Computed values

Calculations on CuTaGe2 (#129) with r2SCAN+SOC yield an electronic density of states near the Fermi level (within about 0.2 eV) of 0.233 states/eV per atom. Calculations on InIr2Zr (#123) with PBEsol yield an electronic density of states near the Fermi level (within about 0.2 eV) of 0.364 states/eV per atom, a G_VRH of 81.32 GPa, a Young's modulus E in the Hill approximation of 216.4 GPa, an elastic modulus C11 of 285.1 GPa, an elastic modulus C12 of 167.8 GPa and an elastic modulus C13 of 169.6 GPa.